Computed values

a (001) superlattice of anatase TiO2 and HfO2, 1 and 1 cation planes in turn, stress-free, space group C2, the ideal anatase cell's axes a ≤ b
functional: GGA-PBEsol
remark: the same calculation in r2SCAN+rVV10 missed its lab check; the cell is polar, so this may be a frozen ferroelectric's response
soft-mode frequency along the a axis: 101 cm-1
frequency of the soft mode polarized along b: 101 cm-1
soft-mode frequency ω_s in the c direction: 101 cm-1
soft-mode share of the a-axis lattice permittivity: 0.48
soft-mode dielectric strength normalised to the sum over all polar phonons (E ∥ b): 0.48
soft-mode share of the c-axis lattice permittivity: 0.39

layered Ruddlesden-Popper perovskite Sr5Ti4O13, stress-free, space group Ccce, the ideal Ruddlesden-Popper cell's axes a ≤ b
functional: r2SCAN+rVV10
remark: this method missed its lab check; functionals disagree on whether it's polar; the soft mode is very sensitive to the pseudopotentials
soft-mode frequency along the a axis: 48 cm-1
frequency of the soft mode polarized along b: 48 cm-1
soft-mode frequency ω_s in the c direction: 174 cm-1
soft-mode share of the a-axis lattice permittivity: 0.40
soft-mode dielectric strength normalised to the sum over all polar phonons (E ∥ b): 0.40
soft-mode share of the c-axis lattice permittivity: 0.13

perovskite SrHfO3 with 2 Y substituting for Sr and 1 Sr vacancy per 8 formula units, most stable of the arrangements considered, mechanically free, symmetry Pm, pseudocubic a, b, c from shortest to longest
functional: r2SCAN+rVV10
remark: this method missed its lab check
soft-mode frequency along the a axis: 87 cm-1
frequency of the soft mode polarized along b: 206 cm-1
soft-mode frequency ω_s in the c direction: 224 cm-1
soft-mode share of the a-axis lattice permittivity: 0.24
soft-mode dielectric strength normalised to the sum over all polar phonons (E ∥ b): 0.24
soft-mode share of the c-axis lattice permittivity: 0.13

perovskite BaTiO3 with 1 Ti substituting for Ba and 1 Ba vacancy per 8 formula units, most stable of the arrangements considered, mechanically free, symmetry Pm, pseudocubic a, b, c from shortest to longest
functional: GGA-PBEsol
remark: the same calculation in r2SCAN+rVV10 missed its lab check; the cell is polar, so this may be a frozen ferroelectric's response
soft-mode frequency along the a axis: 47 cm-1
frequency of the soft mode polarized along b: 188 cm-1
soft-mode frequency ω_s in the c direction: 159 cm-1
soft-mode share of the a-axis lattice permittivity: 0.30
soft-mode dielectric strength normalised to the sum over all polar phonons (E ∥ b): 0.22
soft-mode share of the c-axis lattice permittivity: 0.19

Gd-substituted anatase TiO2 with 2 Gd on the Ti sublattice and 1 vacancy on the O sublattice per 12 f.u., most stable configuration found, fully relaxed cell, P1 symmetry, ideal anatase axes with a ≤ b
functional: LDA
remark: the same calculation in r2SCAN+rVV10 missed its lab check; the anatase cell is partly reconstructed
soft-mode frequency along the a axis: 530 cm-1
frequency of the soft mode polarized along b: 502 cm-1
soft-mode frequency ω_s in the c direction: 360 cm-1
soft-mode share of the a-axis lattice permittivity: 0.11
soft-mode dielectric strength normalised to the sum over all polar phonons (E ∥ b): 0.08
soft-mode share of the c-axis lattice permittivity: 0.12

perovskite SrTiO3:Ca (4 Ca_Sr per 8 f.u.), single SQS, (001) film under +2% biaxial strain, space group Pm, pseudocubic axes a ≤ b
functional: GGA-PBEsol
remark: the same calculation in r2SCAN+rVV10 missed its lab check; the perovskite cell's tilts and polarity may come from its cation order; for one orientation of the dopants; the cell is polar, so this may be a frozen ferroelectric's response; r2SCAN+rVV10 missed a lab check of how strain shifts anatase's soft mode; omits the quantum motion that keeps real SrTiO3 non-polar
soft-mode frequency along the a axis: 162 cm-1
frequency of the soft mode polarized along b: 70 cm-1
soft-mode frequency ω_s in the c direction: 103 cm-1
soft-mode share of the a-axis lattice permittivity: 0.16
soft-mode dielectric strength normalised to the sum over all polar phonons (E ∥ b): 0.41
soft-mode share of the c-axis lattice permittivity: 0.21

rutile TiO2 with 2 Ti replaced by Er and 1 oxygen vacancy in a supercell of 8 formula units, lowest-energy config. found, stress = 0, s.g. Imm2, ideal-rutile axes a ≤ b
functional: LDA
remark: the same calculation in r2SCAN+rVV10 missed its lab check; undoped rutile TiO2 comes out much too soft
soft-mode frequency along the a axis: 248 cm-1
frequency of the soft mode polarized along b: 248 cm-1
soft-mode frequency ω_s in the c direction: 126 cm-1
soft-mode share of the a-axis lattice permittivity: 0.32
soft-mode dielectric strength normalised to the sum over all polar phonons (E ∥ b): 0.32
soft-mode share of the c-axis lattice permittivity: 0.16

rutile cell of 16 TiO2 formula units in which zirconium replaces 1 of the titanium atoms, stress-free, space group Fmm2, the ideal rutile cell's axes a ≤ b
functional: GGA-PBEsol
remark: the same calculation in r2SCAN+rVV10 missed its lab check; functionals disagree on whether it's polar; the cell is polar, so this may be a frozen ferroelectric's response; undoped rutile TiO2 comes out much too soft
soft-mode frequency along the a axis: 33 cm-1
frequency of the soft mode polarized along b: 33 cm-1
soft-mode frequency ω_s in the c direction: 70 cm-1
soft-mode share of the a-axis lattice permittivity: 0.35
soft-mode dielectric strength normalised to the sum over all polar phonons (E ∥ b): 0.35
soft-mode share of the c-axis lattice permittivity: 0.30